Simulation summary

HfZr2TiO8 [I-4], Bi substituting for Hf, 1 in 4 / r2SCANh / computed largest gap near E<sub>F</sub> 2.513 eV / computed HOMO-LUMO energy gap ΔE<sub>HL</sub> 1.088 eV / net μ<sub>spin</sub> per cell 1 μ_B / maximum local spin moment 0.148 μ_B
Al, (110)-oriented film, approximately 10 Å thick, with Ni on the outermost Al sites / GGA-PBE / density of states N(E) averaged over approximately E<sub>F</sub> ± 0.2 eV 0.497 states/eV per atom